Simulation summary

[r2SCAN+rVV10] FeSi(110) (P213)/Sb2S3(100) (Pnma) interface: ideal work of separation = 1.46 J m⁻², shortest distance across the interface = 2.07 Å, interface dipole Δ = 0.68 eV
[r2SCAN+rVV10] Fm-3m Al(111) on R-3m PdCoO2(0001): ideal work of separation = 6.12 J m⁻², shortest distance across the interface = 2.49 Å, contact potential difference = -0.42 eV
[r2SCAN+rVV10] C40-structured NbSi2(0001) with a Sn(100) overlayer: ideal work of separation = 1.89 J m⁻², interfacial work of adhesion (bounded above by 2γ of the metal) = 1.19 J m⁻², equilibrium wetting angle θeq = 0 °, interface distance d_int = 2.48 Å
[r2SCAN+rVV10] CuAlO2(10-10) (P63/mmc)/Cu2ZnGeSe4(001) (I-42m) interface: ideal work of separation = 0.44 J m⁻², shortest distance across the interface = 2.17 Å, interface dipole Δ = -0.72 eV